Crystal, Functional, Remark, Calculated band gap including tail states [eV]
amorphous Si92Ti8 oxynitride with 33% N, r²SCAN, a learned potential made the glass, 2.344